First-principles data

monoclinic HfO2 in P21/c, Ca_Hf-Nb_Hf associate, charge -1, atom: Nb with 7 O at 1.87 to 2.28 Å, part of the defect | PBEsol ΔSCF on r2SCAN geometries (remark: such values missed their lab check, which had only other elements) | core-level Nb 3d binding-energy shift (relative to Nb on Hf's site at charge +1): -0.59 eV
m-ZrO2, Nb_Zr-Si_Zr associate, charge +1, atom: Nb with 7 O at 1.93 to 2.26 Å, part of the defect | HSE06 ΔSCF on r2SCAN geometries (remark: such values missed their lab check, which had only other elements) | core-level Nb 3d binding-energy shift (relative to Nb on Zr's site at charge +1): -0.38 eV